Computed values

[HSE03+SOC] TaPtZn2 in P4mm, (110) surface, 6.0 Å film: work function = 4.5 eV
[MS1] ordered Hf0.8Ti0.2N in I4/m, #87, (100) face, slab thickness = 14.1 Å: work function = 2.3 eV
[DFT (LDA)] Ag4Cu in C2/c, #15, (001) face, slab thickness = 6.9 Å: work function = 4.8 eV
[DFT-PBEsol] MgLaRhGe2 in I-4m2, #119, (100) face, slab thickness = 8.3 Å: work function = 3.4 eV
[hybrid DFT (HSE06)] Y6Rh5Pd in Cmmm, (010) surface, 7.2 Å film: work function = 3.5 eV
[DFT (r2SCAN)] Hf2Co2In in P4/mbm, #127, (100) face, slab thickness = 7.1 Å: work function = 3.7 eV
[hybrid DFT (HSE06)] ScSbSe in P4/nmm, #129, (110) face, slab thickness = 5.4 Å (remark: doubtful): work function = 3.3 eV
[DFT-PBEsol] Pt2In3 in P-3m1, #164, (0001) face, slab thickness = 5.5 Å (remark: doubtful): work function = 4.3 eV